Simulation summary

Crystal; Symmetry; Theory; ρ [g/cm3]; Energy relative to competing phases [meV per atom]; Cohesive energy per atom [eV atom⁻¹]
MgHfN2; I41/amd; DFT (r2SCAN); 8.59; -158; 6.09